{"compound": "V3Cr2Ru", "space_group": "P4/mmm", "system": "(110) surface, 4.1 Å film", "method": "DFT (PBEsol)", "E_vac − EF [eV]": 4.7}
{"compound": "Mg6Bi2N", "space_group": "Fm-3m", "system": "(111) surface, 15.6 Å film", "method": "DFT (r2SCAN)", "E_vac − EF [eV]": 3.4}
{"compound": "Pt-Pd-Ni compound Pt₂PdNi₄", "space_group": "R3m", "system": "(11-20) facet, 6.6 Å thin film", "method": "DFT (r2SCAN)", "E_vac − EF [eV]": 4.6}
{"compound": "Sc-Pd-Cu compound ScPd₂Cu", "space_group": "I4/mmm", "system": "(100) facet, 10.1 Å thin film", "method": "HSEsol", "E_vac − EF [eV]": 3.8}
{"compound": "zirconium zinc sulfide (Zr₄Zn₂S)", "space_group": "C2/m", "system": "(100) facet, 4.4 Å thin film", "method": "vdW-DF3-opt2", "E_vac − EF [eV]": 3.8}
{"compound": "manganese silver sulfide (MnAg₃S₄)", "space_group": "I-42m", "system": "(100) facet, 11.2 Å thin film", "method": "DFT (PBEsol)", "E_vac − EF [eV]": 5.5}
{"compound": "La₅P₄As", "system": "(001) thin film, ~11 Å thick ({110} of the parent cubic lattice), outermost La replaced by Sc", "method": "hybrid DFT (HSE06)", "E_vac − EF [eV]": 4.5}
{"compound": "HfSTe", "space_group": "P2₁/m", "system": "ultrathin sheet, 1L", "method": "DFT-LDA", "remark": "doubtful", "E_vac − EF [eV]": 5.2}